Simulation summary

[r²SCAN+rVV10 shifted to the HSE06 gap] cesium scandium plutonium bromide (CsScPuBr₆) [C2, No. 5]: long-wavelength refractive index = 2.14, optical permittivity ε_opt = 4.59, index of refraction n for 589 nm light = 1.75, optical anisotropy Δn in the long-wavelength limit = 0.681, Δn at 589 nm = 0.249, direct optical absorption onset E_onset at 1 μm⁻¹ = 0.90 eV
[r²SCAN+rVV10 shifted to the HSE06 gap] C₈H₉BO₅ [P-1, No. 2]: long-wavelength refractive index = 1.74, optical permittivity ε_opt = 3.01, index of refraction n for 589 nm light = 1.78, optical anisotropy Δn in the long-wavelength limit = 0.383, Δn at 589 nm = 0.440, Abbe value = 21
[r²SCAN+rVV10 shifted to the HSE06 gap] potassium lanthanum plutonium sulfide (K₃La₂PuS₆) [C2/m, No. 12]: long-wavelength refractive index = 2.05, optical permittivity ε_opt = 4.22, index of refraction n for 589 nm light = 2.12, optical anisotropy Δn in the long-wavelength limit = 0.134, Δn at 589 nm = 0.162, Abbe value = 20
[r²SCAN shifted to the HSE06 gap] lithium copper neptunium selenide (Li₂Cu₂NpSe₄) [C2/m, No. 12]: long-wavelength refractive index = 2.78, optical permittivity ε_opt = 7.71, index of refraction n for 589 nm light = 3.31, optical anisotropy Δn in the long-wavelength limit = 0.393, Δn at 589 nm = 0.844, direct optical absorption onset E_onset at 1 μm⁻¹ = 1.40 eV
[r²SCAN shifted to the HSE06 gap] CaIr2O6 [P-31m]: long-wavelength refractive index = 3.21, optical permittivity ε_opt = 10.3, index of refraction n for 589 nm light = 2.78, optical anisotropy Δn in the long-wavelength limit = 1.583, Δn at 589 nm = 1.293, direct optical absorption onset E_onset at 1 μm⁻¹ = 1.49 eV
[r²SCAN+rVV10 shifted to the HSE06 gap] BaSbO₂I [Cmcm, No. 63]: long-wavelength refractive index = 2.09, optical permittivity ε_opt = 4.37, index of refraction n for 589 nm light = 2.16, optical anisotropy Δn in the long-wavelength limit = 0.093, Δn at 589 nm = 0.098, Abbe value = 23
[r²SCAN shifted to the HSE06 gap] KMgVO₄ (potassium magnesium vanadate) [R-3, No. 148]: long-wavelength refractive index = 1.77, optical permittivity ε_opt = 3.13, index of refraction n for 589 nm light = 1.81, optical anisotropy Δn in the long-wavelength limit = 0.039, Δn at 589 nm = 0.043, Abbe value = 30
[r²SCAN shifted to the HSE06 gap] Fr2RbYF6 [Fm-3m]: long-wavelength refractive index = 1.50, optical permittivity ε_opt = 2.26, index of refraction n for 589 nm light = 1.51, Abbe value = 85, direct optical absorption onset E_onset at 1 μm⁻¹ = 8.16 eV, calculated offset of the absorption onset above the band gap = 0.09 eV
[r²SCAN shifted to the HSE06 gap] Ba₃B₂N₄ (barium nitridoborate) [P2₁2₁2₁, No. 19]: long-wavelength refractive index = 2.04, optical permittivity ε_opt = 4.17, index of refraction n for 589 nm light = 2.12, optical anisotropy Δn in the long-wavelength limit = 0.173, Δn at 589 nm = 0.202, Abbe value = 19
[r²SCAN shifted to the HSE06 gap+SOC] bismuth zirconium tantalum oxide (BiZrTaO₆) [P-31c, No. 163]: long-wavelength refractive index = 2.27, optical permittivity ε_opt = 5.14, index of refraction n for 589 nm light = 2.36, optical anisotropy Δn in the long-wavelength limit = 0.062, Δn at 589 nm = 0.054, Abbe value = 18
[r²SCAN shifted to the HSE06 gap] rhombohedral Ca3SiO5 [R3m]: long-wavelength refractive index = 1.71, optical permittivity ε_opt = 2.92, index of refraction n for 589 nm light = 1.73, optical anisotropy Δn in the long-wavelength limit = 0.004, Δn at 589 nm = 0.004, Abbe value = 49 [expt.: refractive index = 1.718 (hatrurite, at 589 nm, along c), size of the birefringence = 0.006 (hatrurite, at 589 nm, approximate value, natural mineral)]
[r²SCAN shifted to the HSE06 gap] CaFe2O4-type BaHo₂O₄: long-wavelength refractive index = 1.95, optical permittivity ε_opt = 3.80, index of refraction n for 589 nm light = 1.98, optical anisotropy Δn in the long-wavelength limit = 0.024, Δn at 589 nm = 0.026, Abbe value = 43
[r²SCAN+rVV10 shifted to the HSE06 gap] Cs₂TeO₃ (cesium tellurite) [P321, No. 150]: long-wavelength refractive index = 1.75, optical permittivity ε_opt = 3.07, index of refraction n for 589 nm light = 1.79, optical anisotropy Δn in the long-wavelength limit = 0.074, Δn at 589 nm = 0.084, Abbe value = 31
[r²SCAN shifted to the HSE06 gap] K₂C₃O₅N₄ [P2₁/c, No. 14]: long-wavelength refractive index = 1.92, optical permittivity ε_opt = 3.67, index of refraction n for 589 nm light = 2.16, optical anisotropy Δn in the long-wavelength limit = 0.728, Δn at 589 nm = 1.111, direct optical absorption onset E_onset at 1 μm⁻¹ = 2.66 eV
[r²SCAN+rVV10 shifted to the HSE06 gap] C₈H₆AgNO₂ [P2₁/c, No. 14]: long-wavelength refractive index = 1.91, optical permittivity ε_opt = 3.65, index of refraction n for 589 nm light = 1.99, optical anisotropy Δn in the long-wavelength limit = 0.512, Δn at 589 nm = 0.609, Abbe value = 16
[r²SCAN shifted to the HSE06 gap] potassium cerium neptunium nitride (K₂CeNpN₄) [P2/m, No. 10]: long-wavelength refractive index = 2.51, optical permittivity ε_opt = 6.32, index of refraction n for 589 nm light = 2.74, optical anisotropy Δn in the long-wavelength limit = 0.611, Δn at 589 nm = 0.784, direct optical absorption onset E_onset at 1 μm⁻¹ = 2.48 eV
[r²SCAN shifted to the HSE06 gap] sodium samarium yttrium sulfide (Na₃Sm₂YS₆) [C2/m, No. 12]: long-wavelength refractive index = 2.22, optical permittivity ε_opt = 4.94, index of refraction n for 589 nm light = 2.33, optical anisotropy Δn in the long-wavelength limit = 0.116, Δn at 589 nm = 0.144, Abbe value = 15
[r²SCAN shifted to the HSE06 gap] gadolinium zinc nitride (GdZn₃N₃) [P6₃/mmc, No. 194]: long-wavelength refractive index = 2.61, optical permittivity ε_opt = 6.79, index of refraction n for 589 nm light = 2.81, optical anisotropy Δn in the long-wavelength limit = 0.039, Δn at 589 nm = 0.072, direct optical absorption onset E_onset at 1 μm⁻¹ = 1.83 eV
[r²SCAN shifted to the HSE06 gap] beta-aluminum titanate [Cmcm, No. 63]: long-wavelength refractive index = 1.91, optical permittivity ε_opt = 3.66, index of refraction n for 589 nm light = 1.95, optical anisotropy Δn in the long-wavelength limit = 0.102, Δn at 589 nm = 0.110, Abbe value = 34 [expt.: refractive index = 2.025 (at 589 nm, least principal value)]
[r²SCAN+rVV10 shifted to the HSE06 gap] C₁₁H₁₄N₂OS [P-1, No. 2]: long-wavelength refractive index = 1.78, optical permittivity ε_opt = 3.17, index of refraction n for 589 nm light = 1.83, optical anisotropy Δn in the long-wavelength limit = 0.145, Δn at 589 nm = 0.159, Abbe value = 23
[r²SCAN+rVV10 shifted to the HSE06 gap] C₆H₆O₃ [P-1, No. 2]: long-wavelength refractive index = 1.78, optical permittivity ε_opt = 3.18, index of refraction n for 589 nm light = 1.84, optical anisotropy Δn in the long-wavelength limit = 0.552, Δn at 589 nm = 0.636, Abbe value = 18
[r²SCAN shifted to the HSE06 gap] lithium barium copper fluoride (Li₄BaCu₃F₁₂) [Im-3, No. 204]: long-wavelength refractive index = 1.50, optical permittivity ε_opt = 2.24, index of refraction n for 589 nm light = 1.51, Abbe value = 89, direct optical absorption onset E_onset at 1 μm⁻¹ = 5.72 eV, calculated offset of the absorption onset above the band gap = 0.16 eV
[r²SCAN+rVV10 shifted to the HSE06 gap] C₁₅H₁₀F₂N₂O₅ [Pc, No. 7]: long-wavelength refractive index = 1.82, optical permittivity ε_opt = 3.30, index of refraction n for 589 nm light = 1.88, optical anisotropy Δn in the long-wavelength limit = 0.488, Δn at 589 nm = 0.562, Abbe value = 15
[r²SCAN+U shifted to the HSE06 gap] barium nickel chromium oxide (BaNiCr₂O₈) [R-3, No. 148]: long-wavelength refractive index = 2.18, optical permittivity ε_opt = 4.75, index of refraction n for 589 nm light = 2.28, optical anisotropy Δn in the long-wavelength limit = 0.071, Δn at 589 nm = 0.084, Abbe value = 16